DFT results

r2SCAN+rVV10 predicts that BiAs2InSe2Te4 (Pm, #6) ((001) plane strained biaxially by -1.5%) has an E_strain of 3.321 meV/atom and a mean in-plane stress (negative in compression) of -1.189 GPa.